Computed values

- silicon dangling bond back-bonded to three silicon atoms near the interface of HfSiO₄ with Si(001), 0.5 Å into the Si from interface 2, the lower (001) face of Si against HfSiO4, total charge 0, reaction: Si-H + HF → Si-F + H2: RPBE (remark: one path at one site in one model; not checked against measurements) initial-state energy EIS referenced to the isolated neutral passivated dangling bond and HF(g) 0.15 eV, TS energy vs. isolated neutral passivated site + HF(g) 1.45 eV, energy of the final state with respect to the neutral passivated site alone and a free HF molecule -0.30 eV, energy of the separated products relative to the separated reactants -0.78 eV
- threefold-coordinated Si atom with one dangling bond and three O neighbours, near the interface between SiO₂ and Si₀.₅Ge₀.₅(001) strained to the Si lattice, 3.6 Å into the amorphous SiO2 from interface 2, total charge 0, reaction: Si-H + HF → Si-F + H2: r2SCAN (remark: one path at one site in one model; the reactants have a lower arrangement; not checked against measurements) initial-state energy EIS referenced to the isolated neutral passivated dangling bond and HF(g) -0.01 eV
- a Ga dangling bond (backed by three N) near the interface of SiO2 on the polar faces of GaN, 0.7 Å into the GaN from interface 1, the Ga face, (0001), of GaN against SiO2, total charge 0, reaction: among the atoms of Ga-H + HF, a step that breaks Ga-O and F-H and forms Ga-F and H-H: r2SCAN (remark: one path at one site in one model; the H2 is bound to the site; an end point may not be fully relaxed; not checked against measurements) initial-state energy EIS referenced to the isolated neutral passivated dangling bond and HF(g) -0.22 eV